Calculated properties

| Crystal | Symmetry | Theory | Volume, as a learned potential alone relaxes it [Å³ per atom] | Formation energy, as a learned potential alone relaxes it [eV per atom] | Energy above rivals, as a learned potential alone relaxes it [meV per atom] |
|---|---|---|---|---|---|
| Nb$_4$Sn$_2$C$_3$ | P$\bar{3}$m1 | a learned potential, which relaxed it where DFT didn't | 14.34 | -0.537 | 36 |
| SrCu$_2$CdC$_4$N$_4$ | Pm | a learned potential, which relaxed it where DFT didn't | 17.86 | 0.035 | 349 |
| ordered Ba$_{0.5}$Sr$_{0.5}$F$_2$ | P2$_1$/m | a learned potential, which relaxed it where DFT didn't | 16.97 | -4.152 | 81 |
| Rb4CuHgO4 | Imma | a learned potential, which relaxed it where DFT didn't | 25.68 | -1.088 | 104 |
| PtInBi | F-43m | a learned potential, which relaxed it where DFT didn't | 23.40 | -0.273 | 96 |
| Li$_6$C$_2$O$_7$ | C2/m | a learned potential, which relaxed it where DFT didn't | 9.37 | -2.060 | 62 |
| Li$_2$Ba$_2$GdSb$_3$ | C2/c | the learned potential PET-OMATPES, at its own relaxed structure and not DFT's | 31.24 | -1.127 | 107 |
| Os$_2$Rh$_3$Ir | R$\bar{3}$ | the learned potential PET-MAD, at its own relaxed structure and not DFT's | 13.91 | 0.067 | 74 |
| NaRuO$_3$ | Fd$\bar{3}$m | a learned potential, which relaxed it where DFT didn't | 12.63 | -1.174 | 100 |
| ZnInZr2S4 | R-3m | the learned potential PET-MAD, at its own relaxed structure and not DFT's | 20.27 | -1.216 | 193 |
| Cu$_2$SeO$_5$ | Fddd | a learned potential, which relaxed it where DFT didn't | 11.82 | -0.732 | 70 |
| Lu$_3$Pt$_4$Al$_7$ | Immm | a learned potential, which relaxed it where DFT didn't | 17.60 | -0.996 | 54 |